Computed values

When the etch step (*O)3SiF + H2O(g) + H2O(g) → (*O)2SiF(OH) + *OH + H2O(g) (H2O breaking the Si-O back bond, with a second H2O as the proton's relay) on (101)-oriented α-cristobalite SiO$_2$ with 4.9 single surface silanol groups per square nanometer (cell area 1.63 nm²) is calculated with transition-state theory on HSE06-D3(BJ)//r2SCAN+rVV10 with a ωB97M-V cluster correction (remark: r2SCAN+rVV10 missed its lab check on barriers; the products lie above the transition state), the log10 of the rate constant of crossing the barrier in s⁻¹ (from the adsorbed state, 25 °C) is -12.7, the log10 of the rate constant of crossing the barrier in s⁻¹ (from the adsorbed state, 250 °C) is -2.7 and the log10 of the rate constant of crossing the barrier in s⁻¹ (from the adsorbed state, 600 °C) is 2.6. When the reaction PH2C(CH3)3(g) → PHC(CH3)3* + H* (dissociative adsorption; PHC(CH3)3 goes to the In atom and H to the P atom) at the two atoms of one dimer (bare In and bare P) on clean mixed-dimer InP(001)-(2×4) surface (2.77 nm² supercell) is calculated with transition-state theory on r2SCAN+rVV10 (remark: this method missed its lab check on barriers), the log10 of the rate constant of crossing the barrier in s⁻¹ (from the adsorbed state, 400 °C) is 5.0, the log10 of the rate constant of crossing the barrier in s⁻¹ (from the adsorbed state, 550 °C) is 6.4 and the log10 of the rate constant of crossing the barrier in s⁻¹ (from the adsorbed state, 700 °C) is 7.4. When the reaction CH3* + H* → CH4(g) (recombinative desorption) at an adatom and the nearest rest atom (Si-CH3 and Ge-H) on otherwise clean Si(111)-2×2 with adatoms (1.54 nm² cell) is calculated with transition-state theory on HSE06-D3(BJ)//r2SCAN+rVV10 (remark: r2SCAN+rVV10 missed its lab check on barriers), the log10 of the rate constant of crossing the barrier in s⁻¹ (400 °C) is -6.6, the log10 of the rate constant of crossing the barrier in s⁻¹ (600 °C) is -1.4, the log10 of the rate constant of crossing the barrier in s⁻¹ (800 °C) is 1.8 and the log10 of the rate constant of crossing the barrier in s⁻¹ (1000 °C) is 4.1. We ran transition-state theory on RPBE//r2SCAN+rVV10 on the reaction O-H* + HfBr4 → O-HfBr3* + HBr (first ligand exchange) on hydroxylated monoclinic HfO$_2$(-111) surface with terminal and bridging OH densities of 2.3 and 2.3 nm⁻², respectively (1.31 nm² supercell) (remark: r2SCAN+rVV10 missed its lab check on barriers; a lower path may exist; other bonds change too; the products lie above the transition state) and found that its log10 of the rate constant of crossing the barrier in s⁻¹ (from the adsorbed state, 100 °C) is 6.8, its log10 of the rate constant of crossing the barrier in s⁻¹ (from the adsorbed state, 200 °C) is 8.1 and its log10 of the rate constant of crossing the barrier in s⁻¹ (from the adsorbed state, 300 °C) is 8.9. We ran transition-state theory on rev-vdW-DF2//r2SCAN+rVV10 on the reaction N-BCl2* + N2H4 → N-BCl(NHNH2)* + HCl (co-reactant's ligand exchange; following N-H* + BCl3 → N-BCl2* + HCl; the grafted B is bonded to one NH of the surface) on beta-Si$_3$N$_4$ (0001) surface, 6.0 NH$_2$/nm² + 6.0 NH/nm² (1.50 nm² supercell) (remark: r2SCAN+rVV10 missed its lab check on barriers; the products lie above the transition state) and found that its log10 of the rate constant of crossing the barrier in s⁻¹ (from the adsorbed state, 400 °C) is 9.1. We ran transition-state theory on rev-vdW-DF2//r2SCAN+rVV10 on the reaction Cl* + H* → HCl(g) (recombinative desorption) at neighbouring atoms of two dimers in one row (Si-Cl and Si-H) on otherwise H-covered Si(001)-2×1, strained by +1.5% in its plane (2.44 nm² cell) (remark: r2SCAN+rVV10 missed its lab check on barriers; a lower path may exist; the products lie above the transition state) and found that its log10 of the rate constant of crossing the barrier in s⁻¹ (400 °C) is -6.2, its log10 of the rate constant of crossing the barrier in s⁻¹ (600 °C) is -1.6, its log10 of the rate constant of crossing the barrier in s⁻¹ (800 °C) is 1.3 and its log10 of the rate constant of crossing the barrier in s⁻¹ (1000 °C) is 3.3. We ran transition-state theory on rev-vdW-DF2//r2SCAN+rVV10 on the reaction SiH3* → SiH2* + H* (decomposition of an adsorbed fragment; the group's H moves to a surface Si atom that is three or more bonds from its site, and its Si atom bonds to a surface Si atom that is two bonds from its site) at the two atoms of one dimer (Si-SiH3 and Si-H) on otherwise clean Si(001)-2×1 with one P atom in the nearest like top site not bonded to the site (2.36 nm² supercell) (remark: r2SCAN+rVV10 missed its lab check on barriers; a bare dimer is flat rather than buckled in some state; its electronic state is in doubt) and found that its log10 of the rate constant of crossing the barrier in s⁻¹ (400 °C) is 4.0, its log10 of the rate constant of crossing the barrier in s⁻¹ (600 °C) is 5.9, its log10 of the rate constant of crossing the barrier in s⁻¹ (800 °C) is 7.2 and its log10 of the rate constant of crossing the barrier in s⁻¹ (1000 °C) is 8.0. We ran transition-state theory on r2SCAN+rVV10 on the reaction H* + H* → H2(g) (recombinative desorption) at two top atoms that surface each other across a trough (Al-H and N-H) on otherwise adsorbate-free AlN(10-10) surface (1.23 nm² supercell) (remark: this method missed its lab check on barriers; the products lie above the transition state) and found that its log10 of the rate constant of crossing the barrier in s⁻¹ (1100 °C) is 9.1, its log10 of the rate constant of crossing the barrier in s⁻¹ (1350 °C) is 9.7 and its log10 of the rate constant of crossing the barrier in s⁻¹ (1600 °C) is 10.1. We ran transition-state theory on r2SCAN+rVV10 on the reaction Mg(C5H5)2(g) + NH2* → NH(MgC5H5)* + C5H6(g) (exchange with a surface group; the two bonds swap partners) at a surface Ga atom on H/GaN(0001), with the reaction site excluded from the H coverage (75% H coverage of the top-layer atoms, H bonded to a neighbouring Ga, lateral cell area 1.05 nm²) (remark: not checked against measurements; the surface rearranged as it relaxed) and found that its log10 of the rate constant of crossing the barrier in s⁻¹ (from an intermediate, 700 °C) is 4.1, its log10 of the rate constant of crossing the barrier in s⁻¹ (from an intermediate, 900 °C) is 5.8 and its log10 of the rate constant of crossing the barrier in s⁻¹ (from an intermediate, 1100 °C) is 7.0. We ran transition-state theory on HSE06-D3(BJ)//r2SCAN+rVV10 on the reaction O-H* + HfCl4 → O-HfCl3* + HCl (first ligand exchange) on hydroxylated MgO(111), with 13.1 bridging OH per nm² (0.91 nm² cell) (remark: r2SCAN+rVV10 missed its lab check on barriers) and found that its log10 of the rate constant of crossing the barrier in s⁻¹ (from the adsorbed state, 100 °C) is 7.3, its log10 of the rate constant of crossing the barrier in s⁻¹ (from the adsorbed state, 200 °C) is 8.5, its log10 of the rate constant of crossing the barrier in s⁻¹ (from the adsorbed state, 300 °C) is 9.3 and its log10 of the rate constant of crossing the barrier in s⁻¹ (from the adsorbed state, 400 °C) is 9.9. When the reaction Ru(dmbd)(CO)3 → Ru(dmbd)(CO)2* + CO* (dissociative adsorption; dmbd = 2,3-dimethylbutadiene) on bare TiN(100) (1.16 nm² cell) is calculated with transition-state theory on rev-vdW-DF2//r2SCAN+rVV10 (remark: r2SCAN+rVV10 missed its lab check on barriers), the log10 of the rate constant of crossing the barrier in s⁻¹ (from the adsorbed state, 100 °C) is 4.1, the log10 of the rate constant of crossing the barrier in s⁻¹ (from the adsorbed state, 200 °C) is 6.1, the log10 of the rate constant of crossing the barrier in s⁻¹ (from the adsorbed state, 300 °C) is 7.4 and the log10 of the rate constant of crossing the barrier in s⁻¹ (from the adsorbed state, 400 °C) is 8.3. When the etch step *Ir + *F → IrF(g) (the Ir is an adatom, and takes F from the terrace) on Ir(111) at a terrace loading of 1.0 F/nm² (1.02 nm² supercell) is calculated with transition-state theory on RPBE//r2SCAN+rVV10 (remark: not checked against measurements; another form of the site takes a further ligand with no barrier; its electronic state is in doubt; the products lie above the transition state; the saddle may be that of another motion), the log10 of the rate constant of crossing the barrier in s⁻¹ (25 °C) is 6.4, the log10 of the rate constant of crossing the barrier in s⁻¹ (250 °C) is 9.0 and the log10 of the rate constant of crossing the barrier in s⁻¹ (600 °C) is 10.4.